Crystal, Symmetry, Case, Method, Hole effective mass m_h* harmonically averaged over directions [m_0], Energy relative to the unstrained structure [meV atom⁻¹], Shearing stress (τ) [GPa]
ordered Ga0.4Al0.6N, No. 160, "[11-20], [1-100] shear strain component = +3%", DFT-PBEsol, 0.579, 4.058, 4.000